DFT results

Within r²SCAN+rVV10, polar orthorhombic (Pca21) Hf0.5Zr0.5O2 with Lu on 6.25% of the cation sites and compensating vacancies on 1.56% of the O sites (epitaxial constraint: polar phase (001), biaxial strain -2%, orientation of lowest energy for this phase, 1 SQS, Hf15Zr15Lu2O63) is found to have a volume per cation site of 33.64 Å³ and a mean in-plane stress (positive if tensile) of -1.2 GPa.
Diffusion of interstitial Ni in sinoite (Si2N2O) (path: the lowest for long-range travel along one line, charge +1) was studied in DFT-r2SCAN (remark: a rival form or path lies close; the supercell may bias an open shell's anisotropy; not checked against measurements), where its lowest principal value of the saddle's elastic dipole less the ground state's orientation average (positive if it expands the crystal) equals 1.3 eV, its middle principal value of the saddle's elastic dipole less the ground state's orientation average (positive if it expands the crystal) equals 2.6 eV and its highest principal value of the saddle's elastic dipole less the ground state's orientation average (positive if it expands the crystal) equals 6.3 eV.
Cr on the Al site (Cr(Al)) in ordered Ga0.875Al0.125As in F-43m, cubic (alloy with ordered site occupancies) was studied in DD-RSH-CAM (remark: spin-orbit coupling matters here, and is left out; may be too deep; less sure for a partly filled d or f shell; this method missed its lab check), where its transition level above valence band (0/-1) equals 0.44 eV and its transition level below conduction band (0/-1) equals 1.27 eV.
Within LAK on r²SCAN geometries, a Ga atom (bonded to 4 O; to 5 O without the defect; 2.47 Å from the defect) at interstitial H (charge +1; as a hydroxyl; nearest metals Ga at 2.3 Å, Ga at 2.4 Å, Ga at 2.5 Å, Ga at 2.6 Å and Ga at 3.4 Å) in a-Ga-Zn-O (cation ratio Ga:Zn = 5:1) (remark: such values missed their lab check; a learned potential made the glass; includes a lasting rearrangement of the glass) is found to have a quadrupole coupling C_Q of ⁷¹Ga of -16.7 MHz.
the reaction C2H4* + O* → CH2CH* + OH* on Rh(100) was studied in harmonic transition-state theory on RPBE//rev-vdW-DF2, where its log10 of the forward rate constant in s⁻¹ (200 °C, per site at unit coverages) equals 1.0, its log10 of the forward rate constant in s⁻¹ (300 °C, per site at unit coverages) equals 2.9, its log10 of the forward rate constant in s⁻¹ (400 °C, per site at unit coverages) equals 4.2 and its log10 of the backward rate constant in s⁻¹ (300 °C, per site at unit coverages) equals 2.0.
One CO molecule in As2Se3 (amorphous) (diffusion bottleneck in a single cell, its center 2.27 Å from the closest atom of the guest-free glass, closest contact d(C–As) = 2.84 Å) was studied in PBE0-D3(BJ) on r²SCAN+rVV10 geometries (remark: not checked against measurements; a learned potential made the glass; one of the path's saddles is unconfirmed, so the barrier may be too low; a lower path may be missing), where its barrier to permeation (highest point of the easiest path through the glass, relative to the free gas) equals 0.63 eV and its barrier to diffusion (highest point of the easiest path through the glass, relative to the lowest site) equals 0.91 eV.
Within optB86b-vdW on r²SCAN geometries, Cr migration by the vacancy mechanism in Ru2Al3 in I4/mmm (on Al's site, paired with a vacancy of Al, rich limits set by the pure elements or spontaneous vacancies, ignoring other compounds) (remark: the same calculation in r2SCAN missed its lab check; an upper bound; diffusion in real samples may be far faster) is found to have an activation energy of diffusion with equilibrium vacancies (Ru-rich) of 2.43 eV and an activation energy of diffusion with equilibrium vacancies (Al-rich) of 3.54 eV.
Within DFT-r2SCAN, the metal atom (of those within 4 Å) whose 1s level changes most at interstitial H (charge +1) in amorphous In-Zn oxide (In:Zn = 1:1) (remark: such values missed their lab check; a learned potential made the glass; some sites aren't minima in HSE06; some sites include a lasting rearrangement of the glass) is found to have a size of the quadrupole coupling C_Q of ⁶⁷Zn (mean over 14 sites where that is Zn) of 27.6 MHz, a size of the quadrupole coupling C_Q of ⁶⁷Zn (lowest of 14 sites where that is Zn) of 10.4 MHz, a size of the quadrupole coupling C_Q of ⁶⁷Zn (highest of 14 sites where that is Zn) of 53.9 MHz and a scatter (1σ) of the size of the quadrupole coupling C_Q of ⁶⁷Zn (over 14 sites where that is Zn) of 12.7 MHz.
Within r²SCAN ΔSCF on r²SCAN+rVV10 geometries, an N atom (bonded to 2 C and Zr, and to Si of the surface; one of 3 alike) of intact adsorbed ZrCp(NMe2)3 on adsorbate-free β-Si3N4(0001) (coverage 0.67 × 10¹⁴ cm⁻²) (remark: its lab check passed, but had no case like this; the surface is metastable, as it has a lower form; partly dissociated, with a bond stretched by over 18%) is found to have a core-level N 1s binding energy (from the vacuum level of the adsorbate-free surface, calibrated to one measured line) of 404.63 eV, a core-level N 1s binding-energy shift (relative to the substrate's own line) of 1.99 eV, an initial-state part of the N 1s shift (relative to the substrate's own line) of 1.82 eV and a final-state (screening) part of the N 1s shift (relative to the substrate's own line) of 0.17 eV.
Within r²SCAN+rVV10 + harmonic transition-state theory on rescaled r²SCAN geometries and vibrations, B migration by the interstitial mechanism in Ta in P42/mnm (in the fastest direction, within the (001) plane, under 1 bar each of B2H6 and H2, as if the solution stayed dilute and no compound formed) (remark: the same calculation in r2SCAN missed its lab check on diffusivities; beyond the dilute limit, so only a formal value) is found to have a log10 of the permeability in atoms/(m s) (100 °C) of 20.7, a log10 of the permeability in atoms/(m s) (400 °C) of 23.9 and a log10 of the permeability in atoms/(m s) (800 °C) of 25.5.
The reaction Ti(NMe2)* + F* + Ga(NMe2)3(g) → Ti(NMe2)2* + GaF(NMe2)2(g) at a top Ti atom (originally bonded to 4 O and 2 F) on fluorinated anatase TiO2(101) at 10.3 F/nm² (periodic surface cell, 1.16 nm² in area) was studied in RPBE//r²SCAN+rVV10 (remark: not checked against measurements; a state may be metastable), where its reaction energy of the ligand's uptake equals 1.28 eV.
Ca on Ga's site in zinc-blende GaAs in F-43m (in its lowest form at each charge) was studied in DFT-HSE06, where its relaxation volume (charge -1, Fermi level at the valence band top) equals 21.5 Å³, its relaxation volume (charge -1, Fermi level at the conduction band bottom) equals 2.7 Å³, its slope of the formation energy with tensile biaxial strain in the (001) plane (charge -1, Fermi level at the valence band top) equals -111 meV/% and its slope of the formation energy with tensile strain under uniaxial stress along [110] (charge -1, Fermi level at the valence band top) equals -54 meV/%.
Within optB88-vdW//rev-vdW-DF2, the reaction Ir(CH2CHCHCH2)(Cp)* + O* → Ir(cyclo[CCHCHCHCH])(CH2CHCHCH2)* + OH* on Ir(211) precovered with 7.7 O per nm² (slab area 1.82 × 10⁻¹⁴ cm² per cell) (remark: the same calculation in rev-vdW-DF2 missed its lab check on clean surfaces' barriers; the clean surface's cell may differ in width) is found to have an energy of the transition state less that on the clean surface, both relative to the gas of 2.95 eV.
Within ωB97X-D3(BJ), the gas-phase protolysis WCl5 + HBr → WBrCl4 + HCl is found to have a W-Cl distance (reacting bond in the first reactant) of 2.30 Å, a W-Cl Mayer bond order (reacting bond in the first reactant) of 1.10, a Hirshfeld charge on the W in the first reactant of 0.51 e, a H-Br distance (reacting bond in the second reactant) of 1.42 Å and a H-Br Mayer bond order (reacting bond in the second reactant) of 0.99.
bilayer CdCl2 in antiparallel alignment as it slides from the AbC AcB to the AbC BaC configuration (stacking listed bottom to top, anions in uppercase) was studied in r²SCAN+rVV10 (remark: not checked against measurements), where its change in the electrostatic potential step (vacuum above minus below) equals 29.6 mV, its switchable 2D polarization (half the magnitude of the change in the vertical dipole per area) equals 0.131 pC/m, its interlayer binding energy equals 11.68 meV/Å², its sliding barrier equals 13.75 meV per unit cell, its sliding barrier per area equals 1.092 meV/Å² and its peak interlayer shear stress equals 252 MPa.
near-interface V_N, SiO2 on the polar faces of GaN (3.2 Å inside GaN from its N-polar (000-1) interface with SiO2 (interface 2), bonded to 4 Ga) was studied in DFT-HSE06 (remark: one site in one model; this method missed its lab check), where its effective correlation energy U (charge 0) equals -0.12 eV.
Within RPBE, a single W adatom on the Al_0.75Ru_0.25 top layer of Al(111) (remark: not checked against measurements; the search for paths was incomplete; a lower route may have been missed; a lower site may have been missed; the adatom is metastable, as it's lower once it enters or rearranges the surface; a saddle lies slightly off the traced path; the adatom is partly embedded, or the surface buckles under it; probably depends on the cell's size; functionals disagree on its spin; the added element's arrangement is assumed) is found to have a barrier for exchange with a surface atom of 0.097 eV.
One He atom in amorphous silicon nitride with excess silicon and 13 at.% incorporated H (SiN:H, simulated as Si52N56H16) (most favorable site in one cell, center to nearest glass atom 2.48 Å before insertion, shortest contact after insertion 2.51 Å for He–H) was studied in r²SCAN+rVV10 (remark: not checked against measurements; the glass is a bond-switching model), where its solution energy (from the free gas, negative if bound) equals -0.03 eV and its zero-point correction to the solution energy equals 0.02 eV.
one adsorbed N atom on an Au(111) substrate was studied in DFT-PBEsol (remark: the same calculation in r2SCAN+rVV10 missed its lab check on barriers), where its hopping diffusion barrier in the easiest direction equals 0.687 eV.
The N-Al pair (N(O)–Al(La)) in hexagonal La2O3 in P-3m1, trigonal (charge -1, at a 4-fold site of O, C1 but nearly Cs symmetry, local vibrational mode: the highest of 4, shared by the defect's Al and N) was studied in PBEsol at r²SCAN's lattice (remark: its lab check passed, but had no case like this), where its harmonic wavenumber equals 678 cm-1.
a slab model of the orthorhombic Pbcn Hf0.5Zr0.5O2 (010) surface (free-standing, 6 cation layers) (indices based on a 4.9 × 5.7 × 5.2 Å unit cell, layered Hf/Zr ordering, 1 adsorbed H2O per face, 26 Å² surface cell) was studied in LDA on r²SCAN+rVV10 geometries (remark: not checked against measurements; it may have no barrier to the lower form; sensitive to the arrangement of H; only metastable), where its magnitude of the difference between its faces' vacuum levels equals 0.48 eV.
Sr-Ti codoped zincblende AlN with 4.17% and 4.17% of the cations replaced, respectively (zero pressure, one Al44Sr2Ti2N48 SQS) was studied in DFT-PBEsol (remark: not checked against measurements), where its energy relative to the wurtzite phase equals 65.9 meV per formula unit.
Within LC-ωPBE-D3(BJ)/SMD//B3LYP-D4, the aqueous cleavage of the Si-Ge bond of SiH2(GeH3)-GeH3 (a cluster model of SiGe) by F⁻ (6 further explicit waters, etchant at 1 mol/L, associative path) (remark: this method missed its lab check; ωB97M-V's barriers for Ge and SiGe are far above those from measured etch rates) is found to have a Gibbs energy barrier at 25 °C (largest rise from the reactants or any minimum reached first) of 93.4 kJ/mol and a log10 of the Eyring rate per bond in s⁻¹ (25 °C, 1 mol/L of etchant) of -3.6.
OH⁻-mediated In–N bond scission in the InN model cluster In(NH2)2(NH3)-NHIn(NH2)2(NH3) in water (3 more waters included explicitly, 1 mol dm⁻³ etchant, proceeds by hydrolysis) was studied in ωB97M-V/C-PCM//B3LYP-D4 (remark: this method missed its lab check; includes the metal's uptake of water; the metal may hold too few waters; forms with a further bridge, which can be much lower, were left out), where its Gibbs energy of the reactant complex relative to the separated reactants (25 °C) equals -82.9 kJ/mol, its Gibbs energy of the transition state relative to the separated reactants (In-N breaks, 25 °C) equals -41.6 kJ/mol and its Gibbs energy of the product complex relative to the separated reactants (25 °C) equals -79.2 kJ/mol.
An In atom (bonded to 6 O; 3.01 Å from the defect) at interstitial H (charge +1; as a hydroxyl; nearest metals Ga at 2.4 Å, In at 2.8 Å, Ga at 2.8 Å, In at 3.0 Å and Ga at 3.1 Å) in a-In-Ga-O (cation ratio In:Ga = 1:2) was studied in LAK on r²SCAN geometries (remark: such values missed their lab check, which had only other elements; a learned potential made the glass), where its quadrupole coupling C_Q of ¹¹⁵In equals -338 MHz.
Within ωB97M-V/C-PCM//B3LYP-D4, the aqueous cleavage of the Sn-O bond of Sn(OH)3-OGa(OH)2(H2O) (a cluster model of an oxide of In, Ga, Zn or Sn, such as IGZO or ITO) by acid hydrolysis with H3O⁺ (3 more waters included explicitly, 1 mol dm⁻³ etchant, proceeds by hydrolysis) (remark: this method missed its lab check; the metal has fewer neighbors than in many solids, so may react far more easily than its film; the metal may hold too few waters; ωB97M-V's barriers on metals are below measured ones; forms with a further bridge, which can be much lower, were left out) is found to have a Gibbs energy barrier at 25 °C (largest rise from the reactants or any minimum reached first) of 55.2 kJ/mol and a log10 of the Eyring rate per bond in s⁻¹ (25 °C, 1 mol/L of etchant) of 3.1.
one nitrogen atom introduced into the amorphous Ru72B28 structure (one cell, TS of the lowest-barrier percolation pathway, neighbors B–1.57 Å, Ru–2.01/2.01/2.02/2.04/2.49 Å, ZPE neglected) was studied in DFT-r2SCAN (remark: not checked against measurements; a most stable site has a host atom moved to another place, and a lower one may have been missed; an unconverged hop may be higher; for H in metallic glasses such barriers are mostly above the measured ones; a learned potential made the glass), where its activation energy of diffusion equals 1.57 eV.
Ti on Al's site in OsAl in Pm-3m was studied in DFT-r2SCAN (remark: not checked against measurements), where its solution energy (against bulk Ti and bulk Al) equals -0.99 eV.
Within rev-vdW-DF2, the reaction CoCp(CO)2* → Co(CO)2* + (Cp)* on Co/Si-terminated CoSi(100) precovered with 2.6 N(CH3)2 per nm² (slab area 1.56 × 10⁻¹⁴ cm² per cell) (remark: this method missed its lab check on clean surfaces' barriers; no saddle, and the path may rise further) is found to have an energy of the proposed path's top relative to the gas-phase reactant of -1.78 eV.
Within PBEsol on r²SCAN geometries, vacancy-assisted Mo migration in HfB2 (hafnium boride) in P6/mmm, hexagonal (Hf-site substitutional–vacancy pair, vacancy also on the Hf site) (remark: the same calculation in r2SCAN missed its lab check; may not be converged with the cell's size; a lower path may be missing) is found to have an activation energy of diffusion at a fixed vacancy concentration of 6.34 eV.
Within RPBE//rev-vdW-DF2, CO adsorbed on Si/Ti-terminated Ti5Si3(0001) (remark: the same calculation in rev-vdW-DF2 missed its lab check on binding energies; the program warned about an electronic state) is found to have a harmonic free energy of adsorption at 10 Pa (200 °C) of -0.57 eV, a harmonic free energy of adsorption at 10 Pa (300 °C) of -0.32 eV and a harmonic free energy of adsorption at 10 Pa (400 °C) of -0.08 eV.
The band of the rock of CH3 bonded to N (mixed with the antisymmetric deformation of CH3 bonded to N; the highest in wavenumber of 4 such; 5 modes per cell) at the reacting site after the step Ta(NMe2)5 → Ta(NMe2)4* + NMe2* on bare Ru(0001) surface (computational cell 1.0 nm² in area) was studied in DFT-PBEsol (remark: not checked against measurements; another conformer than in r2SCAN+rVV10; the product may have lower forms), where its infrared intensity (per cell, field normal to the surface) equals 19 km/mol.